{"compound": "monoclinic Fr5BrClI3", "space_group": "Cm, #8", "method": "GGA-PBEsol", "energy of mixing from Fr5Br2I3 and Fr5Cl2I3 in the C2/m structure [meV/atom]": 0.282}